DFT results

Task: estimate the PET-OMAD-S (machine-learned potential) result for KRhTe2 (space group P-3m1).
Answer: lowest optical phonon at the zone centre (negative if imaginary) 89.52 cm⁻¹

Q: What does TM give for a neutral Ru interstitial in CoRuSrO₆ (space group P312, trigonal) (27-atom cell, from the pure elements) (remark: doubtful: it includes the strain energy of another functional's geometry)?
A: The formation energy is -1.30 eV.

Task: estimate the GGA-PBEsol result for Al₃Ni₃Co₂ (space group Amm2, orthorhombic).
Answer: magnetic moment 0.13 μB/atom

Task: estimate the r²SCAN result for elemental gallium (space group Cmcm, orthorhombic).
Answer: density of states within about 0.2 eV of the Fermi level 0.322 states/eV per atom and mean Fermi velocity 14.16 10⁵ m/s